Calculated properties

| compound | system | functional | remark | result |
|---|---|---|---|---|
| amorphous HfO₂ with 6.7×10¹⁴ OH/cm² | reaction O-[C4H12NSi]* + Hf(NO3)4 → O-Hf(NO3)3* + [C4H12NSi]NO3 at a full inhibitor layer of bis(dimethylamino)dimethylsilane (bound by SiMe2(NMe2)2 + H* → SiC4H12N* + C2H7N; 1.7 per nm²), 1.19 nm² periodic slab, gas held at 10 Pa | transition-state theory on optB88-vdW//r2SCAN+rVV10 | not checked against measurements; an unconfirmed saddle; one patch of a glass that a learned potential made; with estimated vibrations | common logarithm of the net per-site reaction rate in s⁻¹ at 150 °C, competition from other reactions ignored -17.6; common logarithm of the net per-site reaction rate in s⁻¹ at 250 °C, competition from other reactions ignored -15.0; common logarithm of the net per-site reaction rate in s⁻¹ at 350 °C, competition from other reactions ignored -13.2 |
| methylated amorphous SiO2 (a model of SiOCH), with 2.8 Si-CH3 and 1.4 OH per nm² | reaction O-H* + Cu(dmap)2 → O-Cu(dmap)* + Hdmap (Cu(dmap)2 = bis(1-dimethylamino-2-propoxo)copper) at a full inhibitor layer of (dimethylamino)trimethylsilane (bound by SiMe3(NMe2) + H* → SiC3H9* + C2H7N; 0.7 per nm²), 1.45 nm² cell, gas at 10 Pa | transition-state theory on ωB97M-V//r2SCAN+rVV10 | not checked against measurements; one patch of a glass that a learned potential made; the slab may have a lower form; with estimated vibrations | common logarithm of the net per-site reaction rate in s⁻¹ at 150 °C, competition from other reactions ignored -2.3; common logarithm of the net per-site reaction rate in s⁻¹ at 250 °C, competition from other reactions ignored -1.1; common logarithm of the net per-site reaction rate in s⁻¹ at 350 °C, competition from other reactions ignored -0.3 |
| amorphous Al₂O₃ with 7.2×10¹⁴ OH/cm² | reaction O-H* + SiH2Cl2 → O-SiH2Cl* + HCl, 1.11 nm² periodic slab, gas held at 10 Pa | transition-state theory on HSE06-D3(BJ)//r2SCAN+rVV10 | r2SCAN+rVV10 missed its lab check on sticking probabilities; a lower path may exist; an adduct forms first, over the path's highest saddle; includes a surface proton's move; one patch of a glass that a learned potential made; other bonds change too; the saddle covers only part of the step; the slab has a lower form | common logarithm of the net per-site reaction rate in s⁻¹ at 250 °C, competition from other reactions ignored 3.4; common logarithm of the net per-site reaction rate in s⁻¹ at 350 °C, competition from other reactions ignored 2.9; common logarithm of the net per-site reaction rate in s⁻¹ at 450 °C, competition from other reactions ignored 2.5 |
| bare Co(0001) | reaction CoCp2 → Co(C5H5)* + C5H5* (CoCp2 = bis(cyclopentadienyl)cobalt) at a full inhibitor layer of butanethiol (bound by BuSH → C4H9S* + ½ H2; 6.1 per nm²), less one molecule per cell,, 1.47 nm² cell, gas at 10 Pa | transition-state theory on rev-vdW-DF2//r2SCAN+rVV10 | not checked against measurements; a surface atom is drawn up, over an unknown barrier; from a constrained structure, not a true saddle; its electronic state is in doubt; the final products' energy is unknown; the inhibitors move aside, over an unknown barrier; with estimated vibrations | common logarithm of the net per-site reaction rate in s⁻¹ at 150 °C, competition from other reactions ignored -51.0; common logarithm of the net per-site reaction rate in s⁻¹ at 250 °C, competition from other reactions ignored -41.5; common logarithm of the net per-site reaction rate in s⁻¹ at 350 °C, competition from other reactions ignored -35.0 |